DFT results

DFT (PBEsol) gives neutral antisite Pt on the Co sublattice in Co₂PtCu₁₂Al (space group #12) (32-atom cell) a mean radial displacement of the defect's first coordination shell (positive outward) of 0.049 Å and a displacement d_max of the most displaced host atom of 0.062 Å.
HSE06 hybrid DFT gives the (110) surface of Sc4AuSe3 (space group P2/c) (9.8 Å film) a theoretical band gap of 0.00 eV.
r2SCAN meta-GGA gives Ni₃Pt (space group #194) a unit cell dimension a of 5.145 Å, a unit cell dimension c of 4.167 Å, a mass density of 12.90 g/cm³, an average nearest-neighbor distance of 2.531 Å and an average distance d_avg from Pt to the 12 nearest atoms of 2.575 Å.
HISS gives Fe₂Co₃NiPd₂ (space group #2) a theoretical band gap of 0.00 eV.
MACE-MPA-0 (machine-learned potential) gives Cd at the Ag position in chalcopyrite silver aluminum selenide (1 in 10) a substitution energy E_sub of -0.06 eV.
r2SCAN meta-GGA gives In at the Ge position (site 2 of 2) in SnGe₂SiSe₈ (space group #3) (1 in 8) a substitution energy E_sub of 0.31 eV.
DFT (PBEsol) predicts that the (010) face of SrPb₄Se₅ (space group #71) (12.2 Å film) has a conduction band minimum below the vacuum level of 3.36 eV.
r2SCAN meta-GGA predicts that the (100) surface of FePt3Ga (space group C2/c) (4.4 Å film) has a surface formation energy of 1.48 J m⁻².
PET-MAD-S 1.6 (machine-learned potential) gives Hf₂Ti₃CN₄ (space group #107) a Voigt–Reuss–Hill shear modulus of 152.5 GPa, a VRH-averaged elastic modulus E of 376.2 GPa, an elastic tensor component C11 of 441.4 GPa, an elastic tensor component C12 of 193.6 GPa, an elastic tensor component C13 of 96.56 GPa and an elastic tensor component C33 of 464.4 GPa.
PBEsol+U predicts that Fe substituting for W in WO3 (space group P4/nmm) (25% Fe) has a total spin magnetic moment of the cell of 3.928 μ_B and a largest single-site spin moment (m_max) of 1.964 μ_B.
SevenNet-0 (machine-learned potential) gives a neutral I-on-Tl antisite in a sheet of LaTlI (24-atom cell, from the pure elements) a formation energy of -0.96 eV.
BEEF-vdW gives Br at the S position in Y₄PSe₂S (space group #10) (1 in 4) a substitution energy E_sub of 2.26 eV.